| crystal | symmetry | system | method | remark | result |
|---|---|---|---|---|---|
| GeSi5(100) surface | Pmn21 | 7.7 Å film, hydrogen-capped | HSEsol | - | calculated minimum direct band gap 1.835 eV |
| In2STe2 | Imm2 | (100) surface, 8.7 Å film | HSE06 | - | nearest-neighbor distance averaged over all atoms 2.540 Å; slab thickness between the outermost nuclei 7.888 Å; closest atom–atom distance 2.392 Å |
| Ti2Zn5Si | Pbam | - | PBEsol | - | B0 123 GPa |
| In4AuCu3AgPd3 | P3m1 | - | SevenNet-0 (machine-learned potential) | doubtful: the cell and its end members may not have kept one structure | ΔH_mix relative to Pd3AgCu4In4 (P3m1) and Pd3AgAu4In4 (P3m1) 3.313 meV per atom |